Calculated properties

* AgNCO (space group P21/m): rVV10 (remark: doubtful: it relaxed to a cell whose proportions differ from the given one's by over 8%) calculated widest gap in the density of states around E_F 1.880 eV, calculated energy gap between occupied and unoccupied states 1.880 eV
* Mg2SiO4 (space group P-3m1), As substituting for Si, 1 in 6: HSE calculated widest gap in the density of states around E_F 3.241 eV, calculated energy gap between occupied and unoccupied states 1.770 eV, net spin magnetisation per cell 1 μ_B, largest atomic spin magnetic moment 0.301 μ_B [measured: undoped Mg2SiO4 (forsterite, Pnma): band gap = 7.8 eV]